Q: What does revTPSS give for an isolated sheet of Pb8 S3 Se5?
A: The m<sub>h</sub>* (harmonic average over directions) is 0.150 mₑ.

Q: What does AM05 give for In3 S4 Sb1 (I-43m) (remark: doubtful: the gap is so narrow that the bands may be inverted)?
A: The m<sub>h</sub>* (harmonic average over directions) is 0.407 mₑ.

Task: estimate the r2SCAN result for Al1 Ga4 In1 O12 Sc2 (P1).
Answer: m<sub>h</sub>* (harmonic average over directions) 5.035 mₑ and energy of mixing ΔE<sub>mix</sub> (reference states: Ga<sub>2</sub>ScAlO<sub>6</sub> and Ga<sub>2</sub>ScInO<sub>6</sub>, both in space group P1) -22.38 meV/atom

Task: estimate the PBE result for Mo1 Rb4 S1 Se3 (R3m).
Answer: m<sub>h</sub>* (harmonic average over directions) 2.327 mₑ, maximum local spin moment 1.433 μB and energy of mixing ΔE<sub>mix</sub> (reference states: Rb<sub>4</sub>MoS<sub>4</sub> and Rb<sub>4</sub>MoSe<sub>4</sub>, both in space group P-43m) -0.129 meV/atom

Task: estimate the PBE result for an isolated sheet of rhombohedral WS<sub>2</sub> (2 layers).
Answer: m<sub>h</sub>* (harmonic average over directions) 0.986 mₑ

Task: estimate the r2SCAN result for C1 Ge1 O6 Si1 (P2) (remark: doubtful).
Answer: m<sub>h</sub>* (harmonic average over directions) 1.701 mₑ

Q: What does PBEsol give for Ba2 O9 Sr1 Ti3 (P-3m1)?
A: The m<sub>h</sub>* (harmonic average over directions) is 1.150 mₑ.

Task: estimate the PBE+D3(BJ) result for WMoS2Se2 (Pm).
Answer: m<sub>h</sub>* (harmonic average over directions) 0.812 mₑ

Task: estimate the rVV10 result for MgSn5O6 (Pmm2).
Answer: m<sub>h</sub>* (harmonic average over directions) 1.081 mₑ, Voigt–Reuss–Hill shear modulus 19.88 GPa, VRH Young's modulus 50.05 GPa and VRH Poisson's ratio 0.259

Q: What does GLLB-SC give for Ge3 Si2 Sn1 (I-4m2)?
A: The m<sub>h</sub>* (harmonic average over directions) is 0.103 mₑ.

Task: estimate the vdW-DF-cx result for Hf2 S6 Zr1 (C2/m).
Answer: m<sub>h</sub>* (harmonic average over directions) 0.624 mₑ

Task: estimate the PBE result for Al1 In1 O3 (R3c).
Answer: m<sub>h</sub>* (harmonic average over directions) 2.673 mₑ